DFT results

DFT-r2SCAN predicts that an O atom (bonded to 2 In and 1 Ga; 3.09 Å from the defect) at an O vacancy holding one H (charge -1; as H on metal; the missing O was bonded to 1 In, 1 Ga and 1 Zn; nearest metals In at 1.6 Å, Ga at 1.7 Å, Zn at 2.5 Å, Zn at 2.7 Å and Ga at 3.7 Å) in amorphous InGaZnO4 (a-InGaZnO4) (remark: not checked against measurements; a learned potential made the glass; metals trap two of the electrons, and in HSE06 such forms are almost never as stable as charge +1; without the cell's charged background, about 0.2 eV higher per unit of positive charge; with the core hole its sign may differ) has an initial-state O 1s binding-energy shift (relative to its element's mean in the defect-free film) of 0.20 eV and an initial-state O 1s binding-energy shift (relative to the same atom without the defect) of -0.22 eV.